Simulation summary

1T-TiS2 (space group P-3m1), neutral N interstitial, under +1% of biaxial strain in the (0001) plane, 27-atom cell / LDA / calculated occupied-unoccupied gap 0.000 eV
CdHg2SeTe2 (space group P3m1), neutral Se-on-Te antisite (next to 1 Cd and 3 Hg), 24-atom cell / GGA-PBE / calculated occupied-unoccupied gap 0.000 eV
chalcopyrite AgGaSe$_2$, Ge incorporated on the Ga sublattice (Ge$_{Ga}$), 1 out of 8 / LDA / calculated occupied-unoccupied gap 0.000 eV
WMo3S4Te4 (space group Pm), In substituting for Mo (site 3 of 3), 1 in 6 / vdW-DF-C09 / calculated occupied-unoccupied gap 0.000 eV
SnSi$_3$O$_8$ (space group C2/m, no. 12), N incorporated on the O sublattice (N$_{O}$) (next to 3 Si), 12.5% N doping / HSE06@PBE / calculated occupied-unoccupied gap 2.964 eV / cell spin magnetic moment 1 μ_B / maximum spin magnetic moment on a single atom 0.310 μ_B
Ga$_2$Se$_2$S (space group P1, no. 1), As incorporated on the Se sublattice (As$_{Se}$) (site 1 of 4), 25% As doping / r2SCAN0 / calculated occupied-unoccupied gap 0.000 eV
GeSi$_3$ (space group Cm, no. 8) / GGA-PBEsol / calculated occupied-unoccupied gap 0.024 eV
Ga$_2$Al$_4$As$_2$PSb$_3$ (space group Pm, no. 6), Si incorporated on the Ga sublattice (Si$_{Ga}$) (next to 1 As, 1 P and 2 Sb), 1 out of 4 / GGA-PBEsol / calculated occupied-unoccupied gap 0.000 eV
mercury zinc sulfide (HgZnS$_2$) (space group P3m1, no. 156) / LDA / calculated occupied-unoccupied gap 0.000 eV
SnSiGe2 (space group R3m), Ga substituting for Si, 1 in 7 / GGA-PBE / calculated occupied-unoccupied gap 0.000 eV
gallium aluminum oxide (GaAlO$_3$) (space group R32, no. 155), Hg incorporated on the Al sublattice (Hg$_{Al}$), 1 out of 8 / PBEsol+D3(BJ) / calculated occupied-unoccupied gap 0.000 eV
cadmium chromium selenide (CdCr$_2$Se$_4$) (space group I4$_1$/amd, no. 141), Al incorporated on the Cd sublattice (Al$_{Cd}$), 1 out of 4 / GGA-PBEsol (remark: doubtful: the moment doesn't fit the electron count, so bands are partly filled on this k-mesh) / calculated occupied-unoccupied gap 0.000 eV
Cd2SSe (space group P3m1), As substituting for S (site 2 of 2), 25% As / HSE06 / calculated occupied-unoccupied gap 0.000 eV
magnesium cadmium zinc oxide (MgCdZn$_2$O$_4$) (space group R3m, no. 160), P incorporated on the O sublattice (P$_{O}$) (next to 3 Cd and 1 Zn), 6.25% P doping / GGA-PBEsol / calculated occupied-unoccupied gap 0.000 eV
HgZnSeTe (space group R3m), neutral Te-on-Zn antisite, 28-atom cell / LDA / calculated occupied-unoccupied gap 0.097 eV
rock-salt SnSe (space group Fm-3m), neutral Se vacancy, 32-atom cell / HSE06 (remark: doubtful: the step to a band edge, which was taken from another method's bands, may not hold here) / calculated occupied-unoccupied gap 0.000 eV
Sb$_2$S$_3$, I incorporated on the S sublattice (I$_{S}$) (6-fold site) in a sheet, 3.7% I-doped, at an in-plane biaxial strain of -0.5% / HSEsol / calculated occupied-unoccupied gap 0.000 eV
SnGe3Te4 (space group Cm) / GGA-PBEsol / calculated occupied-unoccupied gap 0.155 eV
In$_2$GaPAs$_2$ (space group P3m1, no. 156) / MS2 / calculated occupied-unoccupied gap 0.077 eV
InGa3Se3S (space group P3m1), Pb substituting for In, under +2% of biaxial strain in the (0001) plane (on the ordered crystal's own axes), 1 in 4 / revPBE+D3(BJ) (remark: doubtful: the moment doesn't fit the electron count, so bands are partly filled on this k-mesh) / calculated occupied-unoccupied gap 0.000 eV
Al4AsSb3 (space group I-42m), Pb substituting for Al, 12.5% Pb / optB88-vdW / calculated occupied-unoccupied gap 0.000 eV
BiSb$_3$Se$_2$Te$_4$ (space group Cm, no. 8), neutral Te self-interstitial (Te$_{i}$), calculated in a cell of 30 atoms / PBE+D3(BJ) / calculated occupied-unoccupied gap 0.199 eV
InAlGa2As3Sb (space group #1) / RPBE / calculated occupied-unoccupied gap 0.000 eV
Cd$_6$Se$_5$Te (space group P3m1, no. 156) / GGA-PBEsol / calculated occupied-unoccupied gap 0.026 eV